First-principles data

With r2SCAN, we obtain for CuInUS3 (Cmcm) a calculated band gap of 0.00 eV.
Calculations on Mg13GeTe7Se7 (R3) with HSEsol yield a calculated band gap of 1.72 eV.
Calculations on α-Ga2O3 (R-3c) with evGW0 yield a calculated band gap of 5.47 eV. As measured, it has a band gap of 5.1 eV (α, corundum).
Calculations on Li3NbS4 (I-43m) with HSE06 yield a calculated band gap of 2.23 eV.
With HSE06, we obtain for RbIr4GaAl2Ge (P4/nmm) a calculated band gap of 0.00 eV.
With HSE06, we obtain for GeS2 (I-42d) a calculated band gap of 3.79 eV. Experimentally, GeS2 (phase not stated) has a band gap of 3.4 eV.
Calculations on Cs2AuF (Pnma) with DD-RSH-CAM with spin-orbit coupling yield a calculated band gap of 4.13 eV.
Calculations on Sc3Ga5O12 (P21/m) with HSE06 yield a calculated band gap of 4.75 eV.